Computed values

Ru(0001) (clean surface), surface Ru atom (bonded to 9 Ru, and to S of the adsorbate; level with the adsorbate-free surface's top heavy atom; one of 2 alike) beside reacted HexSH (split into C6H13S (on Ru) and H (on Ru)), surface coverage 0.99 nm⁻²
functional: RPBE ΔSCF on r²SCAN+rVV10 geometries
remark: its lab check passed, but had no case like this; other products may be lower
Ru 3d5/2 binding energy (referenced to the Fermi level, calibrated to one measured line): 279.72 eV
XPS chemical shift of Ru 3d5/2 from the substrate component: -0.28 eV